DFT results

| compound | space group | theory | atomic volume [Å^3/atom] |
|---|---|---|---|
| C12H18N4O | P-1 | r2SCAN+rVV10 | 8.2 |